Simulation summary

Formula & Space group & Method & Density of states within about 0.4 eV of the Fermi energy [states/eV per atom] \\
\hline
Ca₃Ag₇Zn₂ & R3̄m & r2SCAN+D3(BJ) & 0.445 \\